DFT results

Task: estimate the r²SCAN+rVV10 result for a Sn dopant on a P site (Sn_{P}) (site 2 of 2) in Al4P3As [Amm2] (1 out of 18).
Answer: total spin magnetic moment of the cell 1 μ_B and highest spin moment of any atom 0.118 μ_B

Task: estimate the AM05 result for a neutral Ba vacancy (site 1 of 2) in Ba2SrTi3O9 [P4mm] (30-atom cell) (remark: doubtful: the moment doesn't fit the electron count, so bands are partly filled on this k-mesh).
Answer: total spin magnetic moment of the cell 0.934 μ_B and highest spin moment of any atom 0.091 μ_B

Q: What does WC give for a Se dopant on an As site (Se_{As}) (site 2 of 2) in Al3NPAs [P3m1] (1 out of 8) (remark: doubtful: the moment doesn't fit the electron count, so bands are partly filled on this k-mesh)?
A: The total spin magnetic moment of the cell is 0.773 μ_B and the highest spin moment of any atom is 0.109 μ_B.

Q: What does r²SCAN give for a Ge dopant on a P site (Ge_{P}) in Li2PNO2 [Cmc2_1] (1 out of 6)?
A: The total spin magnetic moment of the cell is 1 μ_B and the highest spin moment of any atom is 0.469 μ_B.

Task: estimate the PBE+D3(BJ) result for neutral F in an interstitial position (F_{i}) in WMo3Se8 [P-6m2] (36-atom supercell) (remark: doubtful: the moment doesn't fit the electron count, so bands are partly filled on this k-mesh).
Answer: total spin magnetic moment of the cell 0.758 μ_B and highest spin moment of any atom 0.220 μ_B

Task: estimate the GGA-PBEsol result for Cl substituting for S (5-fold site) in Sr2SnS4 [Ama2] (6.25% Cl).
Answer: total spin magnetic moment of the cell 0.999 μ_B and highest spin moment of any atom 0.254 μ_B

Q: What does r²SCAN give for a neutral Zn monovacancy (V_{Zn}) (site 1 of 3) in Zn3CdSn2O8 [Pm] (28-atom supercell) (remark: doubtful: the cell isn't fully relaxed)?
A: The total spin magnetic moment of the cell is 1.502 μ_B and the highest spin moment of any atom is 0.175 μ_B.

Task: estimate the GGA-PBE result for Hg substituting for K in Li2KAgF4 [I-4] (1 in 4) (remark: doubtful: the moment doesn't fit the electron count, so bands are partly filled on this k-mesh).
Answer: total spin magnetic moment of the cell 0.805 μ_B and highest spin moment of any atom 0.226 μ_B

Q: What does rev-vdW-DF2 give for a neutral Na monovacancy (V_{Na}) in antifluorite sodium monoxide (48-atom supercell)?
A: The total spin magnetic moment of the cell is 0.998 μ_B and the highest spin moment of any atom is 0.107 μ_B.

Q: What does GGA-PBEsol give for a N dopant on an O site (N_{O}) in rutile hafnium dioxide (x_N = 25%)?
A: The total spin magnetic moment of the cell is 1 μ_B.

Q: What does GGA-PBEsol give for a Mn dopant on a Cr site (Mn_{Cr}) in corundum-type chromic oxide (1 out of 16)?
A: The total spin magnetic moment of the cell is 1 μ_B.

Task: estimate the PBEsol+D3 result for a Sb dopant on a Se site (Sb_{Se}) (site 1 of 3) in dialuminum triselenide [Cc] (x_Sb = 16.7%) (remark: doubtful).
Answer: total spin magnetic moment of the cell 0.382 μ_B and highest spin moment of any atom 0.298 μ_B

Task: estimate the GGA-PBE result for an Al dopant on a Si site (Al_{Si}) in GeSi2O6 [C2] (1 out of 8).
Answer: total spin magnetic moment of the cell 0.999 μ_B and highest spin moment of any atom 0.166 μ_B

Task: estimate the r²SCAN+rVV10 result for a Sb dopant on a Te site (Sb_{Te}) in a sheet of indium(II) telluride (1 out of 18).
Answer: total spin magnetic moment of the cell 1 μ_B and highest spin moment of any atom 0.206 μ_B

Task: estimate the GGA-PBE result for a Zr dopant on a Na site (Zr_{Na}) (9-fold site) in Na2Mn2AsSb [P4mm] (1 out of 8) (remark: doubtful: the moment doesn't fit the electron count, so bands are partly filled on this k-mesh).
Answer: total spin magnetic moment of the cell 0.872 μ_B and highest spin moment of any atom 3.900 μ_B

Task: estimate the GGA-PBE result for a Co dopant on a Cu site (Co_{Cu}) (site 1 of 2) in Cu2ZnHfS4 [I-4] (1 out of 8).
Answer: total spin magnetic moment of the cell 2 μ_B and highest spin moment of any atom 1.765 μ_B

Task: estimate the GGA-PBE result for Sb substituting for Se in Hf3S4Se2 [P-3m1] (1 in 8) (remark: doubtful: the moment doesn't fit the electron count, so bands are partly filled on this k-mesh).
Answer: total spin magnetic moment of the cell 0.556 μ_B and highest spin moment of any atom 0.107 μ_B

Q: What does r²SCAN+rVV10 give for a Te dopant on an I site (Te_{I}) in yellow thallous iodide (1 out of 12) (remark: doubtful)?
A: The total spin magnetic moment of the cell is 0.250 μ_B and the highest spin moment of any atom is 0.093 μ_B.

Q: What does PW91 give for an O dopant on a N site (O_{N}) (site 4 of 8) in Ge3Si3N8 [Pm] (x_O = 6.25%)?
A: The total spin magnetic moment of the cell is 1 μ_B and the highest spin moment of any atom is 0.394 μ_B.

Q: What does GGA-PBEsol give for a Mg dopant on an Al site (Mg_{Al}) in Ga2AlP2As [P3m1] (1 out of 4) (remark: doubtful: the moment doesn't fit the electron count, so bands are partly filled on this k-mesh)?
A: The total spin magnetic moment of the cell is 0.542 μ_B and the highest spin moment of any atom is 0.067 μ_B.

Q: What does r²SCAN+D4 give for C substituting for N in wurtzite InN [P63mc] (25% C) (remark: doubtful)?
A: The total spin magnetic moment of the cell is 0.166 μ_B and the highest spin moment of any atom is 0.082 μ_B.

Task: estimate the GGA-PBEsol result for a neutral Ca monovacancy (V_{Ca}) in Ca2NI [R-3m] (28-atom supercell).
Answer: total spin magnetic moment of the cell 2 μ_B

Task: estimate the HSE06@PBE result for a neutral Cl monovacancy (V_{Cl}) (site 2 of 2) in K5Cl4I [C2/m] (30-atom supercell) (remark: doubtful).
Answer: total spin magnetic moment of the cell 0.970 μ_B

Q: What does r²SCAN give for a Sb dopant on a Se site (Sb_{Se}) in Mg2Zn2S3Se [P3m1] (+1.6% biaxial strain in the (0001) plane (indexed on the ordered cell), 1 in 4) (remark: doubtful: the moment doesn't fit the electron count, so bands are partly filled on this k-mesh)?
A: The total spin magnetic moment of the cell is 0.778 μ_B and the highest spin moment of any atom is 0.189 μ_B.

Q: What does GGA-PBEsol give for a Hf dopant on a Sc site (Hf_{Sc}) (site 1 of 2) in Sc2TaNbO8 [P2] (1 out of 4)?
A: The total spin magnetic moment of the cell is 0.999 μ_B and the highest spin moment of any atom is 0.301 μ_B.

Q: What does r²SCAN give for a neutral C monovacancy (V_{C}) in BaC2N2S2 [C2/c] (28-atom supercell)?
A: The total spin magnetic moment of the cell is 2 μ_B.

Q: What does r²SCAN+D3(BJ) give for a neutral F interstitial in delafossite AgInO2 [R-3m] (28-atom cell)?
A: The total spin magnetic moment of the cell is 0.999 μ_B and the highest spin moment of any atom is 0.136 μ_B.

Q: What does PBE+D4 give for a neutral Sb monovacancy (V_{Sb}) in aluminium antimonide (54-atom supercell) (remark: doubtful: the moment doesn't fit the electron count, so bands are partly filled on this k-mesh)?
A: The total spin magnetic moment of the cell is 0.748 μ_B and the highest spin moment of any atom is 0.031 μ_B.

Q: What does GGA-PBE give for Bi substituting for Ti in BaSrTiZrO6 [F-43m] (1 in 4) (remark: doubtful)?
A: The total spin magnetic moment of the cell is 0.408 μ_B and the highest spin moment of any atom is 0.157 μ_B.

Task: estimate the GGA-PBEsol result for neutral interstitial N (N_{i}) in GeSi2N4 [P2_1/m] (28-atom supercell).
Answer: total spin magnetic moment of the cell 1 μ_B

Q: What does r²SCAN give for a neutral Si monovacancy (V_{Si}) (site 2 of 4) in SnSi4C5 [R3m] (30-atom supercell) (remark: doubtful: the moment doesn't fit the electron count, so bands are partly filled on this k-mesh)?
A: The total spin magnetic moment of the cell is 3.726 μ_B and the highest spin moment of any atom is 0.487 μ_B.

Task: estimate the r²SCAN result for a Co dopant on a Ga site (Co_{Ga}) (site 1 of 2) in InGa2AlO6 [Cm] (1 out of 6).
Answer: total spin magnetic moment of the cell 4 μ_B and highest spin moment of any atom 2.766 μ_B